Simulation summary

| Formula | Symmetry | Case | Method | Remark | Result |
|---|---|---|---|---|---|
| pristine nickel (111) substrate | - | surface Ni atom (bonded to 9 Ni, and to C of the adsorbate; 0.1 Å above the adsorbate-free surface's top heavy atom) beside the adsorbed product of the step ZnEt2 → ZnEt* + Et*, coverage 1.20 per nm² | RPBE ΔSCF on r2SCAN+rVV10 geometries | its lab check passed, but had no case like this; its calibration, in a metal, may not carry over; the product may have lower forms; about the mean of a spin-split line | binding energy of the Ni 2p3/2 photoemission line (zero at the Fermi level, calibrated using one measured line) 852.02 eV |
| α-quartz SiO2(0001) carrying 9.7 F per nm² | - | etch step (*O)2SiF2 + ClF3(g) → (*O)SiF3 + *OClF2 (ClF3 breaking the Si-O back bond), 1.44 nm² cell | rev-vdW-DF2//r2SCAN+rVV10 | not checked against measurements | lowest reaction energy found among the sites, separated reactants to product 0.49 eV |
| aqueous conversion of [Ge(H3SiO4)2(OH)4]²⁻ (octahedral, singlet, ligand bound by 2 O, protonated at O ×6) to [Ge(H2SiO4)(H3SiO4)(OH)3]²⁻ (trigonal bipyramidal, singlet, ligand bound by 2 O, protonated at O ×5) | - | balanced by liquid water; ligand, in any protonation state: silicate | ωB97M-V/SMD//B3LYP-D4 with no outer waters | not checked against measurements | ΔG°(25 °C) -1.1 kJ/mol |
| a free-standing (112) film of 8 cation layers cut from tetragonal (P42/nmc) ZrO2 | - | indexed on a 3.6 × 3.6 × 5.2 Å cell, with 4 H2O taken up on each face per 37 Å² cell | r2SCAN+rVV10 | not checked against measurements; the bare film is only metastable; it may have no barrier to the lower form; sensitive to the arrangement of H; only metastable | change in ionization potential relative to the bare film (from the bulk VBM, averaged over both surfaces) -0.73 eV |
| H-terminated Si(100)-(2×1) with one H per dimer atom | - | reaction Si-H* + Ge(OEt)4 → Si-Ge(OEt)3* + EtOH (ligand exchange on a hydrogen-ended surface), 1.18 nm² cell | r2SCAN+rVV10 | crowded by its periodic images | saddle-point distance R(H···O) of the bond formed in the reaction 1.08 Å; saddle-point distance R(Ge···Si) of the bond formed in the reaction 3.29 Å; TS bond length of the scissile Si-H bond 2.04 Å; TS bond length of the scissile Ge-O bond 1.92 Å |
| amorphous phase of In-Ga-Zn-O with 3:2:1 cation stoichiometry | - | O atom (bonded to 3 In and 1 Ga; 3.40 Å from the defect) at interstitial H (charge +1; as a hydroxyl; nearest metals Ga at 2.4 Å, Ga at 2.6 Å, Ga at 2.6 Å, In at 2.6 Å and In at 2.9 Å) | LAK on r2SCAN geometries | such values missed their lab check; a learned potential made the glass | ¹⁷O QCC (C_Q) 2.09 MHz |
| β-Si3N4(0001) functionalized with 6.0 NH2 and 6.0 NH per square nanometer | - | reaction N-H* + AlH3(NMe3) → N-AlH2(NMe3)* + H2 (first ligand exchange), 1.50 nm² cell | rev-vdW-DF2//r2SCAN+rVV10 | not checked against measurements | binding energy of the reactant to the surface (negative if bound) -0.74 eV; final-state energy with the by-product desorbed, referenced to the isolated reactants -1.07 eV; ΔE_rxn from separated reactants to products still adsorbed on the surface -1.13 eV; ΔE for desorption of the volatile product 0.06 eV |
| pristine Ru(0001) slab | - | band of the up-and-down vibration of H bonded to three Ru (one mode per cell) at the reacting site after the step NH3 → NH2* + H* (NH3 dissociates at a bond to H), 1.0 nm² cell | r2SCAN+rVV10 | not checked against measurements; the product may have lower forms | infrared intensity I_⊥ (per cell, field perpendicular to the surface plane) 0.2 km/mol |
| (0001)-oriented hexagonal La2O3 with a hydroxylated surface carrying 10.0 OH sites per nm² | - | C atom (bonded to N and 2 C) of intact adsorbed aniline, coverage 0.83 per nm² | r2SCAN on r2SCAN+rVV10 geometries | one of several forms of this termination; the surface is metastable, as it has a lower form; a bond of the surface opens; a little less sure, as it converged slowly | QTAIM charge of C in the presence of the core hole, including the hole's charge -0.81 e; increase in the adsorbate's Bader electron population with the core hole (an overestimate of the charge transfer) 0.13 |
| step HCl* → Cl* + H* on the Si-terminated NiSi2(111) surface with a Cl precoverage of 9.5 nm⁻² | - | 1.15 nm² cell | rev-vdW-DF2 | not checked against measurements; the surface itself rearranges | reaction energy with each species adsorbed separately -0.12 eV |
| titanium oxide (TiO2) | P42/mnm | rutile-type structure, in shear on (010) along [001], other stresses relaxed | DFT (PBEsol) | - | true (Cauchy) shear stress when sheared by 1.4% 1.68 GPa |
| bilayer of GaSe-type Ga2SeTe (Se-Ga-Ga-Te from the bottom) on ZrSe2 in AbC AbbA stacking | - | sites lettered from the bottom, anions in capitals, strained to a common lattice | DFT-LDA | not checked against measurements; rough, as the gap is nearly or fully closed | computed E_g 0.00 eV |